compound & symmetry & system & functional & remark & effective activation energy for diffusion via Al interstitials along the b axis at 300 °C (formation + migration) [eV] \\
\hline
HfAl & #63 & 0.2 atomic percent excess hafnium & PBEsol + dilute-defect thermodynamics & the same calculation in r2SCAN missed its lab check on diffusion in compounds & 5.14 \\